Simulation summary

addition channel of the gas-phase RuO4 + H2 reaction leading to RuO2(OH)2; ωB97M-V//ωB97X-D3(BJ); Eckart tunneling factor at the highest transition state (100 °C) 2.1; Eckart tunneling factor at the highest transition state (200 °C) 1.6; Eckart tunneling factor at the highest transition state (300 °C) 1.3; Eckart tunneling factor at the highest transition state (400 °C) 1.2
gas-phase reaction WCl5 + cyclo[NHSiH2NHSiH2] → W(cyclo[NSiH2NHSiH2])Cl4 + HCl, second reactant: a molecular model of a silazane ring of two Si; surface modeled: silicon nitride; ωB97M-V//ωB97X-D3(BJ); Eckart tunneling factor at the highest transition state (100 °C) 1; Eckart tunneling factor at the highest transition state (200 °C) 1; Eckart tunneling factor at the highest transition state (300 °C) 1; Eckart tunneling factor at the highest transition state (400 °C) 1